DFT results

* InGaZnO4 (P2/m), Mg on Zn's site next to interstitial O, Ga and Zn ordered in rows, charge +1, spin 1/2, about Cs symmetry, nucleus: Mg with 6 O at 1.97 to 2.13 Å, part of the defect, 2.12 Å from the atom with the most spin: DD-PBE0 on HSE06 geometries ²⁵Mg nuclear quadrupole coupling constant 4.73 MHz, Voronoi atomic spin population ρ -0.004 electrons
* low quartz (silicon(IV) oxide), C(O)–Mg(Si), charge -1, spin 1/2, about C1 symmetry, nucleus: Mg with 3 O at 1.85 to 2.41 Å and 1 C at 2.06 Å, part of the defect, 2.06 Å from the atom with the most spin: PBEsol on HSE06 geometries ²⁵Mg nuclear quadrupole coupling constant 24.0 MHz, Voronoi atomic spin population ρ 0.006 electrons
* MgO (Fm-3m), P on O's site, charge 0, spin 1/2, about D3d symmetry, nucleus: Mg with 5 O at 1.95 to 2.18 Å and 1 P at 2.31 Å, 2.31 Å from the atom with the most spin, mean of 6 alike: PBEsol on HSE06 geometries ²⁵Mg nuclear quadrupole coupling constant -11.3 MHz, Voronoi atomic spin population ρ 0.024 electrons
* beta-Si3N4 (P63/m), Mg on Si's site next to a vacancy of N, charge -2, spin 1/2, on the N site with 3 Si at a mean 1.73 Å, about Cs symmetry, nucleus: Mg with 3 N at 1.99 to 2.00 Å, part of the defect, 2.72 Å from the atom with the most spin: r2SCAN on HSE06 geometries ²⁵Mg nuclear quadrupole coupling constant 2.96 MHz, Voronoi atomic spin population ρ 0.081 electrons